ordered AlAs<sub>0.4</sub>Sb<sub>0.6</sub>(11-20) in R3m (8.4 Å thick layer) was studied in LDA, where its calculated energy band gap equals 0.90 eV.

Ag<sub>2</sub>SiAs<sub>2</sub> in I-42d was studied in sX-LDA, where its calculated energy band gap equals 0.52 eV.

The (11-20) surface of CaLa2ZrO6 in R-3 (11.9 Å film) was studied in HISS+SOC, where its calculated energy band gap equals 5.39 eV.

Within GGA-PBEsol, NiSnBi(11-20) in R-3m (4.2 Å thick layer) is found to have a calculated energy band gap of 0.00 eV.

Sn<sub>6</sub>S<sub>5</sub> in C2/m was studied in WC, where its calculated energy band gap equals 0.00 eV.

MoPt<sub>2</sub>(1 0 0) in Immm (8.2 Å thick layer) was studied in HSE, where its calculated energy band gap equals 0.00 eV.

Ca<sub>3</sub>SbBr<sub>3</sub> in Pm-3m was studied in GGA-PBEsol, where its calculated energy band gap equals 1.48 eV.

Within HSE, SrAuP(0 0 1) in P2<sub>1</sub>3 (9.8 Å thick layer) is found to have a calculated energy band gap of 0.62 eV.

Within HSE, a (100) film of Ba2Ag (about 12 Å thick) is found to have a calculated energy band gap of 0.00 eV.

Within HISS, B11 TiAu in P4/nmm is found to have a calculated energy band gap of 0.00 eV.

AgTl<sub>2</sub>CrCl<sub>6</sub>(0 1 0) in C2/m (13.8 Å thick layer) was studied in HISS, where its calculated energy band gap equals 3.40 eV.

Within HSE, Ta<sub>3</sub>Nb<sub>4</sub>Rh(1 1 0) in P4/mmm (9.2 Å thick layer) is found to have a calculated energy band gap of 0.00 eV.